CsRbO2 (space group P-62m) by r²SCAN+rVV10 → ρ 4.69 g/cm³, ΔE vs. competing phases 19 meV/atom, cohesive energy per atom 2.99 eV atom⁻¹